Computed values

## Pt(001) on ZrO2-ended BaZrO3(001) (cubic perovskite structure)
r2SCAN+rVV10 results
interfacial separation: 2.24 Å

## Mo(110) bonded to TiO2-terminated BaTiO3(001)
r2SCAN+rVV10 results
interfacial separation: 1.84 Å

## Zr(0001) bonded to LaScO3(100)
r2SCAN+rVV10 results
interfacial separation: 1.38 Å

## RuAl(110) on Zr-ended CaZrO3(010) (orthorhombic perovskite structure)
r2SCAN+rVV10 results
interfacial separation: 1.49 Å

## Ni(111) bonded to BeO(10−10)
r2SCAN+rVV10 results
interfacial separation: 2.14 Å

## Mo(110) bonded to LaPO4(010)
r2SCAN+rVV10 results
interfacial separation: 1.85 Å

## Mo(110) bonded to MgGa2O4(001)
r2SCAN+rVV10 results
interfacial separation: 1.83 Å

## Ni(001) bonded to LaAlO3(10−10)
r2SCAN+rVV10 results
interfacial separation: 1.49 Å

## Fe(110) bonded to AlF3(11−20)
r2SCAN+rVV10 results
interfacial separation: 2.11 Å

## Mo(110) bonded to baddeleyite-type HfO2(001)
r2SCAN+rVV10 results
interfacial separation: 1.51 Å

## Au(111) on TeO2(101) (paratellurite structure)
r2SCAN+rVV10 results
interfacial separation: 2.56 Å

## Mo(110) bonded to corundum-type In2O3(0001)
r2SCAN+rVV10 results
interfacial separation: 1.96 Å

## Cu(001) bonded to CuAlO2(01−12)
r2SCAN+rVV10 results
interfacial separation: 1.70 Å

## Ru(0001) on Ta2O5(100) (B-type pentoxide structure)
r2SCAN+rVV10 results
interfacial separation: 1.93 Å

## Pd(001) on HfO2(001) (baddeleyite structure)
r2SCAN+rVV10 results
interfacial separation: 1.60 Å

## Ir(111) on ZrO2(001) (baddeleyite structure)
r2SCAN+rVV10 results
interfacial separation: 1.96 Å

## Rh(111) bonded to polar orthorhombic hafnia-type ZrO2(210)
r2SCAN+rVV10 results
interfacial separation: 1.83 Å

## Co(0001) bonded to SrMoO4(112)
r2SCAN+rVV10 results
interfacial separation: 1.39 Å

## Rh(001) bonded to LaPO4(010)
r2SCAN+rVV10 results
interfacial separation: 1.96 Å

## W(110) bonded to corundum-type In2O3(0001)
r2SCAN+rVV10 results
interfacial separation: 1.92 Å

## Zr(0001) bonded to YF3(111)
r2SCAN+rVV10 results
interfacial separation: 1.44 Å

## Sc(0001) bonded to Sc2O3(110)
r2SCAN+rVV10 results
interfacial separation: 1.09 Å

## W(110) on LaScO3(100) (orthorhombic perovskite structure)
r2SCAN+rVV10 results
interfacial separation: 1.61 Å

## Ir(001) bonded to SrMoO4(112)
r2SCAN+rVV10 results
interfacial separation: 1.50 Å